Simulation summary

Within r2SCAN, the (0 0 1) facet of Cr$_{3}$PdN (P$\bar{4}$m2) (CrPd-terminated, with Cr beneath) is found to have an E$_{vac}$ − E$_{F}$ of 3.9 eV.
The (10$\bar{1}$0) facet of ScRuP (P$\bar{6}$2m) (Sc-terminated, with P beneath) was studied in r2SCAN, where its E$_{vac}$ − E$_{F}$ equals 3.6 eV.
Within r2SCAN, the (1 0 0) facet of C15 YAl$_{2}$ (terminated by 2 Al, with Y beneath) is found to have an E$_{vac}$ − E$_{F}$ of 4.2 eV.
The (10-11) surface of La2RhAl3 (P63/mmc) (ending in half a plane of La over La and 2 Al) was studied in r2SCAN, where its E$_{vac}$ − E$_{F}$ equals 2.6 eV.
Within r2SCAN, the (101) surface of SrAg2 (Imma) (ending in Sr over 2 Ag) is found to have an E$_{vac}$ − E$_{F}$ of 2.2 eV.
Within r2SCAN, the (001) surface of Ta3W (Cmmm) (ending in Ta over Ta and W) is found to have an E$_{vac}$ − E$_{F}$ of 5.0 eV.
The (1 0 2) facet of YScCu$_{2}$As$_{4}$ (P4mm) (Cu-terminated, with YAs beneath) was studied in r2SCAN, where its E$_{vac}$ − E$_{F}$ equals 4.1 eV.
Within r2SCAN, the (1 1 0) facet of PdCrTeO$_{6}$ (P4$_{2}$nm) (terminated by 2 O, with O beneath) is found to have an E$_{vac}$ − E$_{F}$ of 6.5 eV.
Within r2SCAN, the (1 0 0) facet of La$_{3}$Ag (P4/mmm) (terminated by a half layer of La, with LaAg beneath) is found to have an E$_{vac}$ − E$_{F}$ of 2.9 eV.
The (01$\bar{1}$2) facet of Fe$_{3}$CoSi$_{4}$ (R3) (Si-terminated, with FeSi and Fe beneath) was studied in r2SCAN, where its E$_{vac}$ − E$_{F}$ equals 5.0 eV.
Within r2SCAN, the (0001) facet of YNi$_{3}$Al$_{9}$ (R32) (terminated by 3 Al, with 3 Ni beneath) is found to have an E$_{vac}$ − E$_{F}$ of 4.5 eV.
Within r2SCAN, the (1 0 1) facet of BaNb$_{7}$O$_{9}$ (P4/mmm) (terminated by a half layer of O, with Nb$_{2}$O$_{2}$ beneath) is found to have an E$_{vac}$ − E$_{F}$ of 3.2 eV.
Within r2SCAN, the (10$\bar{1}$0) facet of AuNbS$_{2}$ (P$\bar{6}$m2) (AuS$_{2}$-terminated, with Nb beneath) is found to have an E$_{vac}$ − E$_{F}$ of 6.0 eV.
The (10$\bar{1}$0) facet of ScIr$_{3}$B$_{2}$ (P6/mmm) (B-terminated, with 2 Ir beneath) was studied in r2SCAN, where its E$_{vac}$ − E$_{F}$ equals 5.3 eV.
The (0 0 1) facet of TaNb$_{5}$C$_{4}$ (C2/m) (terminated by a half layer of Nb, with Nb and C beneath) was studied in r2SCAN, where its E$_{vac}$ − E$_{F}$ equals 3.3 eV.
Within r2SCAN, the (0001) facet of Zr$_{5}$AgSn$_{3}$ (P6$_{3}$/mcm) (terminated by ZrAg (out of Zr$_{2}$Ag), with Zr$_{3}$Sn$_{3}$ beneath) is found to have an E$_{vac}$ − E$_{F}$ of 3.5 eV.
Within r2SCAN, the (10-10) surface of NaNbS2 (P63/mmc) (ending in half a plane of NaNb over S) is found to have an E$_{vac}$ − E$_{F}$ of 3.2 eV.
Within r2SCAN, the (10$\bar{1}$1) facet of Co$_{5}$Ni (P$\bar{6}$2m) (terminated by a half layer of Co, with Co, Co and Ni beneath) is found to have an E$_{vac}$ − E$_{F}$ of 4.3 eV.
The (1 0 0) facet of florenskyite (TiFeP) (terminated by a half layer of Ti, with Ti beneath) was studied in r2SCAN, where its E$_{vac}$ − E$_{F}$ equals 3.4 eV.
The (1 0 3) facet of SrAu$_{2}$Ge$_{2}$ (I4/mmm) (Au-terminated, with Ge beneath) was studied in r2SCAN, where its E$_{vac}$ − E$_{F}$ equals 4.0 eV.
Within r2SCAN, the (1 0 0) facet of Sc$_{5}$TaC$_{4}$ (C2/m) (Sc$_{2}$C-terminated, with ScTaC$_{2}$ beneath) is found to have an E$_{vac}$ − E$_{F}$ of 3.1 eV.
Within r2SCAN, the (1 0 1) facet of Fe$_{6}$GeSi (P4/mmm) (terminated by a half layer of Fe, with 2 Fe and GeSi beneath) is found to have an E$_{vac}$ − E$_{F}$ of 4.0 eV.
Within r2SCAN, the (1 0 1) facet of CrNi$_{2}$Ir (I$\bar{4}$m2) (Ni-terminated, with Ni and Ir beneath) is found to have an E$_{vac}$ − E$_{F}$ of 4.4 eV.
The (0 0 1) facet of Li$_{4}$Si$_{2}$H (Cmmm) (Li$_{3}$H-terminated, with LiSi$_{2}$ beneath) was studied in r2SCAN, where its E$_{vac}$ − E$_{F}$ equals 3.3 eV.